First-principles data

HSE run on Ta5Nb3 (space group P4/mmm), (110) surface, film thickness 11.6 Å finished: work function Φ = 4.8 eV